Computed values

We ran r²SCAN on oxygen vacancy in TiN(001)/m-HfO<sub>2</sub>(010)/TiN(001) stack with 3.7 extra O atoms per nm² (7.0 Å from the electrode's outer plane at interface 2, in the monoclinic HfO2, at a site bonded to 4 Hf, 9.4×10¹³ per cm²) (remark: one site in one model; the defect moves or rebonds away from this site; includes another atom's leaving its site; only metastable here; includes a wider rearrangement of the stack; not checked against measurements) and found that its defect formation energy at the electrode Fermi level, referenced to O<sub>2</sub> molecules is 4.00 eV, its E(O in the electrode on an inner N site, that N displaced towards or into the interface) − E(O at this site) is 4.92 eV, its oxygen scavenging energy of this site, with the O filling an existing N vacancy of the electrode (negative = favorable) is -0.34 eV and its ΔE(O: this site → nearer interface), negative if favorable is 1.65 eV. We ran PBEsol on Si_Al in an amorphous-Al<sub>2</sub>O<sub>3</sub> stack between Mo(110) electrodes carrying 6.2×10¹⁴ additional O per cm² (2.9 Å from the electrode's outer plane at interface 1, at a site bonded to 5 O, 8.9×10¹³ per cm²) (remark: one site in one model; includes another atom's leaving its site; includes a wider rearrangement of the stack; not checked against measurements) and found that its formation energy at the electrode's Fermi level (against Si and fcc Al) is 0.58 eV. We ran LAK on interstitial H in a stack of orthorhombic Hf0.5Zr0.5O2 between TiN(111) electrodes with 5.6 more O per nm² (2.6 Å inside the electrode from interface 1, 6.3×10¹³ per cm²) (remark: one site in one model; not checked against measurements) and found that its defect formation energy at the electrode Fermi level, referenced to H<sub>2</sub> molecules is 2.25 eV. We ran LAK on interstitial hydrogen in a stack of amorphous Al<sub>2</sub>O<sub>3</sub> sandwiched between Ru(0001) electrodes (3.1 Å inside the electrode from interface 1, 10.5×10¹³ per cm²) (remark: one site in one model; not checked against measurements) and found that its defect formation energy at the electrode Fermi level, referenced to H<sub>2</sub> molecules is 0.38 eV. When O on C's site in a stack of monoclinic HfO<sub>2</sub>(001) between Ti<sub>3</sub>AlC(001) electrodes (2.1 Å inside the electrode from interface 1, at a site bonded to 6 Ti, 7.5×10¹³ per cm²) is calculated with r²SCAN (remark: one site in one model; not checked against measurements), the formation energy at the electrode's Fermi level (against O2 molecules and graphite) is -3.51 eV. We ran r²SCAN on O interstitial in a TaN(001)/amorphous HfO<sub>2</sub>/TaN(001) stack (3.3 Å inside the electrode from interface 1, 8.0×10¹³ per cm²) (remark: one site in one model; includes a wider rearrangement of the stack; not checked against measurements) and found that its defect formation energy at the electrode Fermi level, referenced to O<sub>2</sub> molecules is -1.03 eV. We ran LAK on an O vacancy in an O-enriched stack of amorphous HfO<sub>2</sub> between W(110) electrodes, 6.2 extra O per nm² (5.7 Å from the electrode's outer plane at interface 1, in the amorphous HfO2, at a site bonded to 4 Hf, 8.8×10¹³ per cm²) (remark: one site in one model; includes another atom's leaving its site; includes a wider rearrangement of the stack; not checked against measurements) and found that its defect formation energy at the electrode Fermi level, referenced to O<sub>2</sub> molecules is 5.01 eV, its E<sub>scav</sub>(O), this site → interstitial in the electrode interior (negative = exothermic) is 5.50 eV and its ΔE(O: this site → nearer interface), negative if favorable is 1.13 eV. We ran LAK on the N_O substitutional defect in the TiN(001)/m-ZrO<sub>2</sub>(010)/TiN(001) heterostructure with 5.5 O/nm² in excess (0.7 Å from the electrode's outer plane at interface 1, at a site bonded to 1 Ti + 2 Zr, 9.2×10¹³ per cm²) (remark: one site in one model; the defect moves or rebonds away from this site; includes another atom's leaving its site; includes a wider rearrangement of the stack; not checked against measurements) and found that its E<sub>f</sub>(E<sub>F</sub>,electrode) relative to molecular N<sub>2</sub> and molecular O<sub>2</sub> is 3.61 eV. We ran PBEsol on F on O's site in a stack of amorphous HfO2 and amorphous SiO2 between TiN(001) electrodes with 1.7 more O per nm² (2.1 Å from the electrode's outer plane at interface 2 (with the amorphous SiO2), at a site bonded to 1 Si + 1 Ti, 8.6×10¹³ per cm²) (remark: one site in one model; not checked against measurements) and found that its E<sub>f</sub>(E<sub>F</sub>,electrode) relative to molecular F<sub>2</sub> and molecular O<sub>2</sub> is -0.23 eV. When H on O's site in a stack of amorphous Al2O3 between TiN(001) electrodes with 5.2 more O per nm² (1.8 Å from the electrode's outer plane at interface 1, at a site bonded to 2 Al + 1 Ti, 8.6×10¹³ per cm²) is calculated with LAK (remark: one site in one model; not checked against measurements), the E<sub>f</sub>(E<sub>F</sub>,electrode) relative to molecular H<sub>2</sub> and molecular O<sub>2</sub> is 4.80 eV.